Calculations on rhombohedral Sr$_{3}$CaRh$_{6}$Mg$_{2}$ [R3m] with r2SCAN meta-GGA yield a V/N of 19.7 Å^3/atom.

With DFT (PBEsol), we obtain for orthorhombic MgZn$_{3}$Se$_{3}$Te [Amm2] (+3% biaxial strain in the (001) plane, other dimensions held) a total energy per atom referenced to zero strain of 15.71 meV/atom and an average in-plane stress (tensile positive) of 3.189 GPa.

Experiment gives unstrained SnO (P4/nmm) a band gap of 0.7 eV (indirect, optical absorption). Calculations on SnO [Pmn21] (+3.6% shear strain between [100] and [001]) with HSE06 hybrid DFT yield a theoretical E$_{gap}$ of 2.08 eV.

With SevenNet-l3i5 (machine-learned potential), we obtain for TaInF6 [Fm-3m] an enthalpy of formation of -2.99 eV/atom.